Simulation summary

Crystal, System, Method, Remark, ΔrG(25 °C) [kJ/mol]
reaction H3PO4 + Ti(OH)3(OSiF3) → SiF3(OP(O)(OH)2) + Ti(OH)4 in aqueous solution, "undissociated molecules at 1 mol/L in pure water, no explicit solvent", ωB97M-V/C-PCM//B3LYP-D4, checked against only a few measurements, 41.1